Formula  Space group  Theory  Remark  Enthalpy of mixing ΔH_mix from the Cm end members Ga2AlPTe3 and In2AlPTe3 [meV per atom]
InGaAlPTe3  Cm  PBEsol+D3(BJ)  doubtful: it includes the strain energy of another functional's geometry  1.343